DFT results

tetragonal Ga2B3N3P2 in I-4m2, tetragonal by r2SCAN -> R(589 nm) 19.27 %, n(193 nm) 2.804, k (193 nm) 1.841